Computed values

With r2SCAN, we obtain for tetragonal MgHfGa2 [P4/mmm] a formation energy of -0.36 eV atom⁻¹. With vdW-DF3-opt2, we obtain for Zn5S4Te [I-4m2] (remark: doubtful: it includes the strain energy of another functional's geometry) a formation energy of -0.76 eV atom⁻¹. With vdW-DF-C09, we obtain for monoclinic Zr2NiGe [P21/m] (remark: doubtful: it includes the strain energy of another functional's geometry) a formation energy of -0.68 eV atom⁻¹. Calculations on rhombohedral TiVC [R-3m] with HSE06 yield a formation energy of -0.64 eV atom⁻¹.